First-principles data

Calculations on KAg2Sb2 (C2/m, No. 12) with r2SCAN+rVV10 yield a field gradient Vzz (K) of -0.15 ×10²¹ V/m², a field gradient's asymmetry (K) of 0.70, a quadrupole coupling size (K) of 0.220 MHz, a highest NQR line (K) of 0.119 MHz, a field gradient Vzz (Ag) of 2.55 ×10²¹ V/m² and a field gradient's asymmetry (Ag) of 0.38.

With r2SCAN meta-GGA, we obtain for Zr2TiN3 (Immm, No. 71) a field gradient Vzz (Zr) of -1.27 ×10²¹ V/m², a field gradient's asymmetry (Zr) of 0.38, a quadrupole coupling size (Zr) of 5.42 MHz, a highest NQR line (Zr) of 1.58 MHz, a field gradient Vzz (Ti) of 1.17 ×10²¹ V/m² and a field gradient's asymmetry (Ti) of 0.30.